{"formula": "BaSe3", "sg": "P-421m", "xc": "r2SCAN+rVV10", "density [g/cm³]": 5.52, "energy above competing phases [meV/atom]": -43, "cohesive energy [eV/atom]": 3.85, "measured": "density 5.52 g/cm³ (BaS3 type, X-ray powder diffraction)"}
{"formula": "Hf₂Sn₃O₁₀", "sg": "Pmn2₁, orthorhombic", "xc": "HSE06", "computed least direct gap [eV]": 3.25, "computed band gap with spin-orbit coupling [eV]": 3.25, "density [g/cm³]": 7.89, "energy above competing phases [meV/atom]": 15}